Simulation summary

S diffusion along the Σ11 (113)[1-10] symmetric tilt grain boundary in fcc Au by DFT-PBEsol (remark: the same calculation in r2SCAN missed its lab check) → solute segregation energy from the preferred site in bulk gold (negative for binding) -0.33 eV